DFT results

r2SCAN meta-GGA predicts that MoN4Zn3 [Pmn21] (absolute temperature 600 K) has a phonon thermal conductivity of 14 W/mK, a kL (no isotope scattering) of 14 W/mK, a lattice thermal conductivity κL for 100 nm grains of 7.4 W/mK, a thermal diffusivity of the lattice of 4.5 mm²/s, a ρc_v of 3.15 MJ/(m³ K) and a heat-capacity-weighted anharmonic phonon linewidth as a percentage of frequency of 2.6.
r²SCAN+rVV10 predicts that α-O5V2 (absolute temperature 600 K) has a lattice contribution to the thermal conductivity parallel to a of 5.7 W/mK, a b-axis lattice thermal conductivity of 3.2 W/mK and a κL along c of 2.1 W/mK.
r2SCAN meta-GGA gives double perovskite Ba2O6OsY (absolute temperature 300 K) a phonon thermal conductivity of 7.0 W/mK, a kL (no isotope scattering) of 7.1 W/mK, a lattice thermal conductivity κL for 100 nm grains of 5.1 W/mK, a thermal diffusivity of the lattice of 3.0 mm²/s, a ρc_v of 2.32 MJ/(m³ K) and a heat-capacity-weighted anharmonic phonon linewidth as a percentage of frequency of 1.4.
r2SCAN meta-GGA predicts that MgS2Zn [I-42d] (absolute temperature 300 K) has a lattice contribution to the thermal conductivity parallel to a of 14 W/mK, a b-axis lattice thermal conductivity of 14 W/mK and a κL along c of 15 W/mK.
r2SCAN meta-GGA gives Cs2NaGaF6 [R-3m] (at 300 K) a phonon thermal conductivity of 1.2 W/mK, a kL (no isotope scattering) of 1.2 W/mK, a lattice thermal conductivity κL for 100 nm grains of 0.99 W/mK, a thermal diffusivity of the lattice of 0.54 mm²/s, a ρc_v of 2.18 MJ/(m³ K) and a heat-capacity-weighted anharmonic phonon linewidth as a percentage of frequency of 5.4.
r2SCAN meta-GGA predicts that Ca3Ge4Pd4 [Immm] (absolute temperature 300 K) (remark: metallic, and in good metals electrons carry most of the heat; the lattice part leaves out scattering by electrons, so may be too high) has a phonon thermal conductivity of 1.8 W/mK, a kL (no isotope scattering) of 1.8 W/mK, a lattice thermal conductivity κL for 100 nm grains of 1.2 W/mK, a thermal diffusivity of the lattice of 0.92 mm²/s, a ρc_v of 1.95 MJ/(m³ K) and a heat-capacity-weighted anharmonic phonon linewidth as a percentage of frequency of 3.0.
r2SCAN meta-GGA gives O2SeY2 [P-3m1] (absolute temperature 600 K) a phonon thermal conductivity of 7.0 W/mK, a kL (no isotope scattering) of 7.1 W/mK, a lattice thermal conductivity κL for 100 nm grains of 5.4 W/mK, a thermal diffusivity of the lattice of 3.1 mm²/s, a ρc_v of 2.30 MJ/(m³ K) and a heat-capacity-weighted anharmonic phonon linewidth as a percentage of frequency of 2.7.
r²SCAN+U predicts that GeO4V [Cmmm] (absolute temperature 600 K) has a lattice contribution to the thermal conductivity parallel to a of 10 W/mK, a b-axis lattice thermal conductivity of 12 W/mK and a κL along c of 16 W/mK.
r2SCAN meta-GGA gives As3Ca2Zn2 [C2/m] (absolute temperature 300 K) a lattice contribution to the thermal conductivity parallel to a of 1.7 W/mK, a b-axis lattice thermal conductivity of 3.1 W/mK and a κL along c of 2.1 W/mK.
r²SCAN+rVV10 gives Ag2MnP2S6 [C2/c] (absolute temperature 300 K) a lattice contribution to the thermal conductivity parallel to a of 1.5 W/mK and a b-axis lattice thermal conductivity of 1.5 W/mK.
r²SCAN+U predicts that FeMgO4Si olivine (absolute temperature 300 K) has a phonon thermal conductivity of 6.6 W/mK, a kL (no isotope scattering) of 6.7 W/mK, a lattice thermal conductivity κL for 100 nm grains of 4.6 W/mK, a thermal diffusivity of the lattice of 2.4 mm²/s, a ρc_v of 2.72 MJ/(m³ K) and a heat-capacity-weighted anharmonic phonon linewidth as a percentage of frequency of 2.1.
r2SCAN meta-GGA gives BeSnAsP [I212121] (at 300 K) a lattice contribution to the thermal conductivity parallel to a of 25 W/mK, a b-axis lattice thermal conductivity of 26 W/mK and a κL along c of 23 W/mK.